Computed values

Compound, Space group, System, Theory, Remark, Result, expt.
zinc tin nitride (ZnSnN2), P-6m2, -, MACE-MPA-0 (machine-learned potential), -, formation enthalpy 0.19 eV/atom, -
B20 cobalt monosilicide (001), -, 8.8 Å film, GGA-PBEsol, -, vacuum work function 4.60 eV, CoSi (P213): work function 4.87 eV (polycrystal)
Y3Fe2, P63/m, -, MACE-MPA-0 (machine-learned potential), -, "elastic modulus C44 24.73 GPa; highest phonon frequency at q = 0 for the cell used in the calculation 345.1 cm⁻¹; Poisson's ratio from the Hill-averaged bulk and shear moduli 0.328; longitudinal acoustic velocity (polycrystalline average) 4.011 km/s; speed of sound (shear waves, polycrystal) 2.030 km/s; Debye temperature from elastic wave velocities 238.2 K", -
NiAs-type CuSn (10-10), -, 10.9 Å film, GGA-PBE, -, average nearest-neighbor distance 2.605 Å; slab thickness d between the centres of the outermost atoms 9.258 Å; shortest interatomic contact 2.523 Å, -
MoZrS4, P-6m2, "Ti incorporated on the Zr sublattice, 1 in 4", PBE+D3(BJ), -, "a 3.307 Å; lattice constant c 11.99 Å; doped-site bond distance d_avg, averaged over the 6 nearest neighbours 2.427 Å; change in average atomic volume -1.998 %", -
Y3LaSe4, Pm-3m, "Lu incorporated on the La sublattice, 1 in 4", r2SCAN meta-GGA, -, "a 5.825 Å; doped-site bond distance d_avg, averaged over the 6 nearest neighbours 2.796 Å; change in average atomic volume -1.669 %", -
FeCo (010), Cmmm, 6.0 Å film, GGA-PBEsol, -, density of electronic states g(E) within roughly 0.2 eV on either side of the Fermi level 0.864 states/eV per atom; DOS spin polarization near E_F -58.89 %; maximum atom-resolved spin moment 2.783 Bohr magnetons, -
chalcopyrite copper indium diselenide, I-42d, -, DFT-LDA, doubtful: it includes the strain energy of another functional's geometry, formation enthalpy -0.40 eV/atom, formation enthalpy -200 kJ/mol
marcasite iron ditelluride, Pnnm, "Sb incorporated on the Te sublattice, 1 in 16", GGA-PBE, -, "a 5.289 Å; cell length b 6.255 Å; lattice constant c 3.853 Å; doped-site bond distance d_avg, averaged over the 3 nearest neighbours 2.583 Å; change in average atomic volume -0.384 %", -
CdZnTe2, R3m, "(11-20) surface, 6.8 Å film", GGA-PBEsol, doubtful: it includes the strain energy of another functional's geometry, E_surf 0.37 J/m², -
TiZr2HfO8, I-4, -, GGA-PBE, -, calculated largest gap near E_F 3.419 eV; calculated ε(lowest unoccupied) − ε(highest occupied) 3.419 eV, -
W2S3Te, Pmn21, -, PET-OMAD-S+D3(BJ) (machine-learned potential), -, bulk modulus B_0 82 GPa, -
Zn2SO, P-4m2, -, PET-OMAD-S+D3(BJ) (machine-learned potential), -, mean atomic volume 14.8 Å³/atom, -
SnPb3O4, Pm, "nanosheet, 1 layer", DFT-LDA, -, formation enthalpy -1.20 eV/atom, -
Al2Ga2As3Sb, Pmm2, "Te incorporated on the Sb sublattice, 1 in 4", revPBE, doubtful: it includes the strain energy of another functional's geometry, substitution energy E_sub 0.24 eV, -
Li3Ag3Sn2, Pmm2, "In substituting for Sn (site 1 of 2), 1 in 8", GGA-PBE, -, density of electronic states g(E) within roughly 0.4 eV on either side of the Fermi level 0.284 states/eV per atom, -
NiAs-type chromium antimonide, P6_3/mmc, -, GGA-PBEsol, -, density of electronic states g(E) within roughly 0.4 eV on either side of the Fermi level 0.587 states/eV per atom; DOS spin polarization near E_F 34.31 %; maximum atom-resolved spin moment 2.829 Bohr magnetons, "ordered moment 2.84 μB (for Cr, 290 K)"
zinc gallate (ZnGa2O4), I4_1/amd, "Al incorporated on the Zn sublattice, 1 in 4", GGA-PBEsol, -, substitution energy E_sub -1.49 eV, -
MoWSTe3, C2/m, "nanosheet, 2 layers", rVV10, -, average nearest-neighbor distance 2.603 Å; height difference Δz between the highest and lowest atoms 11.06 Å; mean interlayer d-spacing 7.181 Å, -
VWS4, C2/m, "nanosheet, 3 layers", PBE+D3(BJ), -, density of electronic states g(E) within roughly 0.2 eV on either side of the Fermi level 0.498 states/eV per atom, -
BiSbTe3, Cm, "sheet, 1 layer", PBE+D3(BJ), -, average nearest-neighbor distance 3.036 Å; height difference Δz between the highest and lowest atoms 7.550 Å; a 4.289 Å; cell length b 22.34 Å, -
gold (Au), -, "(001) facet, 8.3 Å film", GGA-PBE, -, vacuum work function 5.07 eV, "work function 5.47 eV (fcc, single crystal, (001) face)"
CdMgTe2, P3m1, -, GGA-PBEsol, -, highest phonon frequency at q = 0 for the cell used in the calculation 246.9 cm⁻¹, -
CoIrSi4, R-3m, -, GGA-PBE, doubtful: it includes the strain energy of another functional's geometry, formation enthalpy -0.44 eV/atom, -
In2PSb, R-3m, -, MACE-MPA-0 (machine-learned potential), -, softest optical mode frequency at q = 0 (negative if unstable) 56.89 cm⁻¹, -
Mn3Zn2O8, P6_3mc, "Ag incorporated on the Zn sublattice (4-fold site), 1 in 4", HSEsol, -, calculated largest gap near E_F 1.034 eV; calculated ε(lowest unoccupied) − ε(highest occupied) 0.000 eV; total spin moment m_s of the cell 17 Bohr magnetons; maximum atom-resolved spin moment 3.040 Bohr magnetons, -
platinum digermanide (PtGe2), Pnnm, "(100) facet, 14.4 Å film", GGA-PBEsol, -, vacuum work function 4.85 eV, -
lanthanum lutetium oxide (LaLuO3), P3m1, "(11-20) facet, 3.8 Å film", GGA-PBEsol, -, ionization energy 4.65 eV, -
antimony(III) telluride (Sb2Te3), R-3m, "nanosheet, 3 layers", PBE+D3(BJ), -, cleavage energy E_cl 0.48 J/m², -
GaSb, I-4m2, "(100) surface, 10.9 Å film", GGA-PBEsol, -, density of electronic states g(E) within roughly 0.2 eV on either side of the Fermi level 0.430 states/eV per atom, -
Cu3Au-type AuAg3, -, -, WC, -, density of electronic states g(E) within roughly 0.4 eV on either side of the Fermi level 0.264 states/eV per atom; Hill shear modulus 36.47 GPa; Young's modulus (Voigt–Reuss–Hill average) 100.7 GPa; alloy formation energy referenced to the Fm-3m phases of gold and silver -42.23 meV/atom, -
HgPd2Pt (010), C2/m, 8.7 Å film, vdW-DF-C09, -, density of electronic states g(E) within roughly 0.2 eV on either side of the Fermi level 1.111 states/eV per atom, -